DFT results

Compound, Space group, Functional, Remark, Result
monoclinic Mg₄CdO₅, C2/m, SG4, doubtful, hole effective mass (harmonic mean over directions) 1.952 m₀
monoclinic SrH₄O₂BrCl, Cm, r²SCAN, without LO-TO splitting, maximum zone-center phonon frequency (no LO-TO splitting) 3629 cm^-1